{"formula": "γ-lithium metaaluminate", "case": "-0.8% equibiaxial strain in (001)", "xc": "rigid-ion Morse (force field)", "energy relative to the unstrained cell [meV/atom]": 0.417, "mean in-plane stress, positive in tension [GPa]": -0.814}
{"formula": "ordered CdSe0.75Te0.25", "sg": "P3m1", "case": "-1.5% [0001] uniaxial strain", "xc": "PBEsol", "energy relative to the unstrained cell [meV/atom]": 1.136, "uniaxial stress, positive in tension [GPa]": -0.823}
{"formula": "SnSi4", "sg": "R-3m", "case": "+2.4% biaxial strain in the (10-10) plane", "xc": "GFN1-xTB (tight binding)", "energy relative to the unstrained cell [meV/atom]": 11.73, "mean in-plane stress, positive in tension [GPa]": 3.176}
{"formula": "GeSi2", "sg": "P-3m1", "case": "+1.2% equibiaxial strain in (0001)", "xc": "PBEsol", "energy relative to the unstrained cell [meV/atom]": 3.710, "mean in-plane stress, positive in tension [GPa]": 2.345}
{"formula": "As2Ba2O2Zn3", "sg": "I4/mmm", "case": "+1.5% equibiaxial strain in (100)", "xc": "PET-MAD-S 1.6 (machine-learned potential)", "energy relative to the unstrained cell [meV/atom]": 3.045, "mean in-plane stress, positive in tension [GPa]": 1.665}
{"formula": "gallium(II) chloride", "sg": "Pnna", "case": "+1.5% equibiaxial strain in (001)", "xc": "PBEsol", "energy relative to the unstrained cell [meV/atom]": 0.868, "mean in-plane stress, positive in tension [GPa]": 0.318}
{"formula": "NaS2Sm", "sg": "P4/mmm", "case": "-1.6% equibiaxial strain in (001)", "xc": "PET-OMat-S (machine-learned potential)", "energy relative to the unstrained cell [meV/atom]": 4.978, "mean in-plane stress, positive in tension [GPa]": -2.203}
{"formula": "FeCo7", "sg": "Fmmm", "case": "-3% biaxial strain in the (010) plane, other dimensions held", "xc": "MACE-MPA-0 (machine-learned potential)", "energy relative to the unstrained cell [meV/atom]": 28.36, "mean in-plane stress, positive in tension [GPa]": -15.37}